{"formula": "triclinic Cu5Si2S7", "sg": "P1", "xc": "r2SCAN+SOC", "density of electronic states g(E) within roughly 0.4 eV on either side of the Fermi level [states/eV per atom]": 0.432}
{"formula": "tetragonal FeRh4ZnIn2", "sg": "P4/mmm", "case": "Sn-on-In substitution (SnIn) (site 1 of 2), 12.5% Sn", "xc": "PBEsol", "density of electronic states g(E) within roughly 0.4 eV on either side of the Fermi level [states/eV per atom]": 0.544, "spin polarisation near the Fermi level [%]": -52.63, "total spin moment per cell [μ_B]": 17.32, "max. atomic spin moment m_s [μ_B]": 3.288}
{"formula": "tetragonal SnGe5", "sg": "P-4m2", "xc": "r²SCAN", "density of electronic states g(E) within roughly 0.4 eV on either side of the Fermi level [states/eV per atom]": 0.050}
{"formula": "orthorhombic FeCo5Al6", "sg": "Cmmm", "case": "neutral Fe on the Co site (FeCo) (site 2 of 3), 36-atom cell", "xc": "HSE06", "density of electronic states g(E) within roughly 0.4 eV on either side of the Fermi level [states/eV per atom]": 0.160}